Computed values

am-InGaZnO4, O atom (bonded to 1 In, 1 Ga and 2 Zn; 3.78 Å from the defect) at an O vacancy (charge +2; the missing O was bonded to 1 In, 1 Ga and 2 Zn; nearest metals Ga at 2.0 Å, Zn at 2.1 Å, Zn at 2.2 Å, In at 2.4 Å and Ga at 3.5 Å) / r²SCAN (remark: such values missed their lab check; a learned potential made the glass; the sign means little, as η is near 1) / ¹⁷O NMR quadrupolar coupling parameter C_Q: -2.31 MHz / η (EFG): 0.91